Ta2Mn3Al in No. 65, +2.4% biaxial strain in the (001) plane, other dimensions held; PBEsol; avg. NN distance rNN: 2.606 angstrom; minimum first-shell coordination distance d_min of Al: 2.627 angstrom; longest Al–neighbour distance in the first coordination sphere: 3.031 angstrom
Cu2FeAlO4 in No. 164, +1% biaxial strain in the (10-10) plane; PBEsol; net spin moment: 0.1 Bohr magnetons per atom
KLaIn2Cl6 in No. 146; r2SCAN; elastic Debye temperature θD: 99.73 K
PrAgAl3 in No. 107, -0.75% biaxial strain in the (100) plane; HSE06; density of states within about 0.2 eV of the Fermi energy: 0.224 states/eV per atom; spin polarization P close to the Fermi level: -3.29 %; largest local spin magnetic moment μ_spin: 2.032 Bohr magnetons; energy difference ΔE with respect to the unstrained lattice: 0.034 meV/atom; half-trace of the in-plane stress tensor (compression negative): -1.109 GPa
SrMgSi in Pnma; revM11 (remark: doubtful); calculated energy band gap: 4.2 eV
La2SiO5 in No. 15, -1.5% biaxial strain in the (001) plane; PBEsol (remark: without LO-TO splitting); highest Γ-point phonon frequency: 932 cm-1
Sn2Te3 in P1, +1% biaxial strain in the (001) plane; HSE06; calculated Eg^dir: 1.035 eV; energy difference ΔE with respect to the unstrained lattice: 0.664 meV/atom; half-trace of the in-plane stress tensor (compression negative): 0.289 GPa
SrMnZnAs in No. 129; HSE06 (remark: doubtful); ΔEf: -0.5 eV atom⁻¹